Simulation summary

compound  space group  system  method  remark  result
SiO2  Cmce  +1.5% uniaxial strain along [010]  PBEsol  -  largest O–ligand distance in the first coordination shell 1.617 Å; ⟨ε⊥⟩ -0.146 %
monoclinic tungsten(VI) oxide  P21/c  +1.2% [010]/[100] shear strain  PBEsol  doubtful: the cells may differ in a second way, such as a distortion that only some of them made, so their differences needn't come from the stated change  hole effective mass (harmonic mean over directions) 1.931 mₑ; strain energy per atom 1.633 meV per atom; shear stress 0.897 GPa